DFT results

r²SCAN run on CrV6Si(211) slab [Pm-3] finished: surface energy σ = 2.69 J/m^2
r²SCAN+rVV10 run on alpha-zirconium(10-10) slab [P63/mmc] finished: surface energy σ = 2.02 J/m^2 [experiment: Zr (α (hcp), P63/mmc): mean surface energy = 1.9 J/m²]
r²SCAN run on Y3GeN2(51-1) slab [C2/m] finished: surface energy σ = 1.04 J/m^2
r²SCAN+rVV10 run on PdSiS3(401) slab [C2/m] finished: surface energy σ = 0.18 J/m^2
r²SCAN run on Al4Ag5(110) slab [Cmcm] finished: surface energy σ = 0.86 J/m^2
r²SCAN run on PuGa3 [P63/mmc], (10-10) surface finished: surface energy σ = 1.16 J/m^2
r²SCAN run on BiNi16Mn15(311) slab [Fm-3m] (remark: perhaps lowered by a distortion) finished: surface energy σ = 1.93 J/m^2
r²SCAN run on HgAg2GeTe3S(010) slab [Cm] finished: surface energy σ = 0.31 J/m^2
r²SCAN run on Ba6Rb2Sb5HO(100) slab [I4/mcm] finished: surface energy σ = 0.41 J/m^2
r²SCAN run on In3AsS3(001) slab [Cm] (remark: may be polar) finished: surface energy σ = 0.61 J/m^2
r²SCAN+rVV10 run on Al3RhSc3Ge2(11-21) slab [P-62m] finished: surface energy σ = 1.70 J/m^2
PBEsol run on Au3BaLi2(010) slab [Cmcm] finished: surface energy σ = 0.63 J/m^2
r²SCAN run on AgNi2Zr2(110) slab [P4/mbm], treated as non-magnetic finished: surface energy σ = 1.89 J/m^2
r²SCAN run on Zn2AuAg(331) slab [Fm-3m] finished: surface energy σ = 1.01 J/m^2
r²SCAN+rVV10 run on HgCuAgGeTe4(123) slab [I-4] finished: surface energy σ = 0.46 J/m^2
r²SCAN run on Co3Mn5(111) slab [Cmmm] finished: surface energy σ = 2.56 J/m^2